{"compound": "GaIr2O6", "space_group": "P321", "method": "DFT (r2SCAN)", "ΔH_f [eV/atom]": -1.14}
{"compound": "Zr2HgN", "space_group": "P63/mmc", "method": "DFT (r2SCAN)", "ΔH_f [eV/atom]": -1.15}
{"compound": "monoclinic K2ZnI4 (potassium tetraiodozincate)", "space_group": "P2_1/m", "method": "DFT (r2SCAN)", "ΔH_f [eV/atom]": -1.29}
{"compound": "triclinic Ba9Nb10O30", "space_group": "P-1", "method": "DFT (r2SCAN)", "ΔH_f [eV/atom]": -3.12}